Computed values

Task: estimate the scalar-relativistic Hartree-Fock result for a single gas-phase pair of neutral B and Ir atoms (head-on approach along the lowest potential curve found, at the stated c.m. energy) (remark: not checked against measurements).
Answer: distance of closest approach (at 1000 eV) 0.4211 Å and distance of closest approach (at 3000 eV) 0.2755 Å